Calculated properties

intermetallic YVAl6 (Cmmm), Amm2 order with 80% unlike pairs
functional: GGA-PBEsol
D_calc: 3.770 g/cc
average nearest-neighbour interatomic distance: 2.731 Å
a: 5.606 Å
cell parameter along the b axis: 16.82 Å
c-axis length: 5.637 Å